crystal  symmetry  case  theory  remark  Mg 2p BE shift referenced to the magnesium-on-zinc defect with charge 0 [eV]
monoclinic InGaZnO₄ (IGZO)  P2/m, no. 10  Mg_{Zn}-V_{Zn} associate, Ga and Zn ordered in rows, charge -2, atom: Mg with 5 O at 1.96 to 2.08 Å, part of the defect  PBEsol ΔSCF on r2SCAN geometries  such values missed their lab check, which had only other elements; the frozen core may make Mg's shifts 10 to 20% too large  -0.82